Calculated properties

Crystal	Symmetry	Method	Remark	Harmonic mean of the directional hole effective masses [mₑ]
B1 NaBr	-	r²SCAN+D3(BJ)	-	1.020
GaAlN2	R-3m	PBE	doubtful	0.723